SmNiO3 (Pnma) | DFT (r2SCAN) (remark: 4f moments left out) | maximum magnetic moment on an individual atom: 0.96 μB | net magnetization: 0.22 T | absolute value of the spin polarization at E_F: 100 % | energy advantage of parallel spin alignment over the best alternative arrangement: 20 meV per magnetic atom
DyAg16Ga8Al7Te32 (I-4) | hybrid DFT (HSE06) (remark: 4f levels left out) | calculated band gap E_g: 1.7 eV
orthorhombic Ag2GeS3 (#36) | a fit to the RPA's screening (on r²SCAN's bands) | screening wavenumber: 1.25 Å⁻¹
cubic LiIn5O8(310) surface (#216) | r²SCAN+rVV10 | E_surf: 1.3 J/m²
Zn3BeTe4 (P-43m), (100) surface | the study of adsorption in HSE06+D4 (starting from r²SCAN's structures) | E_ads(O) from HSE06+D4: 0.91 eV | E_ads(S) from HSE06+D4: 0.31 eV | HSE06+D4 adsorption energy difference (O minus S): 0.593 eV
tetragonal Cr3B2 (#127) | DFT-PBEsol | calculated band gap E_g: 0.0 eV [measured: Cr3B2 (phase not stated): band gap = 0 eV (metallic, no gap)]
orthorhombic TlY3Te2 (#71) | r²SCAN+rVV10 | rigidity modulus: 34 GPa | tensile modulus: 85 GPa
hexagonal Er3Rh2In3(10-11) surface (#189) | DFT (r2SCAN) | E_surf: 1.2 J/m²
rhombohedral MgMnO3(01-12) surface (#148), on: cation | r²SCAN+U | E_ads (H2O, metal/metalloid ion site): -1.21 eV | E_ads (NH3, metal/metalloid ion site): -1.39 eV | ΔΔE_ads(H2O − NH3) at a metal/metalloid ion site: 0.17 eV
triclinic TiSb3C8N8H20F24 (#1) | r²SCAN+rVV10 | B_0: 18 GPa
tetragonal TiMnPt2 (#123) | DFT (r2SCAN) | elongation ratio of the Wulff shape: 1.03 | flatness of the minimum-surface-energy crystal shape: 1 | Wulff-averaged surface energy: 1.87 J/m² | energy of formation for a particle 5 nanometres in size: -0.640 eV per atom | sphericity of the Wulff shape: 0.92
calciotantite (CaTa4O11) | an optimally tuned hybrid (PBE-based, with a spin-orbit correction) | calculated direct–fundamental bandgap difference (optimally tuned hybrid functional): 0.16 eV
orthorhombic PbTi2O5 (#59) | G0W0 with spin-orbit coupling | calculated band gap E_g: 4.1 eV
monoclinic Y3Te2S (#12) | r²SCAN+rVV10 | D_calc: 5.84 g/cc | E_hull (compound itself excluded from the hull): 52 meV per atom | cohesive energy per atom: 5.30 eV per atom | DOS(E_F): 0.36 per eV per atom
monoclinic Ba2Ti3O8(021) surface (#12) | DFT (r2SCAN) | E_surf: 0.6 J/m²
tetragonal Cu3AlSe4 (#121) | DFT (r2SCAN) | rigidity modulus: 18 GPa | tensile modulus: 51 GPa